First-principles data

HSE06 gives the fluorine-chlorine pair (F_i–Cl_C) in 4H-carborundum (space group P63mc, hexagonal) (4H polytype, charge -1, spin 1/2, on the hexagonal site of C, about C1 symmetry, nucleus: Si with 3 C at 1.83 to 1.84 Å, 1 Cl at 2.53 Å and 2 Si at 2.64 Å, with the most spin) (remark: the isotropic part lacks core polarization) an isotropic ²⁹Si hyperfine coupling a of -90.5 MHz and an axial ²⁹Si hyperfine coupling b (A∥ = a + 2b) of -46.9 MHz.
HSE06 gives the antimony-gold pair (Sb_Si–Au_Si) in elemental silicon (charge -1, spin 1/2, about Cs symmetry, nucleus: Si with 4 Si at 2.34 to 2.36 Å, 5.82 Å from the atom with the most spin, mean of 2 alike) (remark: the isotropic part lacks core polarization) an isotropic ²⁹Si hyperfine coupling a of -11.0 MHz and an axial ²⁹Si hyperfine coupling b (A∥ = a + 2b) of -1.91 MHz.
PBEsol on HSE06 geometries predicts that an iridium-on-silicon substitution in beta-trisilicon tetranitride (charge -1, spin 1, about Cs symmetry, nucleus: Si with 4 N at 1.67 to 1.79 Å, 2.8 Å from the atom with the most spin) (remark: the ground state is unsure; the isotropic part lacks core polarization) has an isotropic ²⁹Si hyperfine coupling a of 3.50 MHz and an axial ²⁹Si hyperfine coupling b (A∥ = a + 2b) of -0.77 MHz.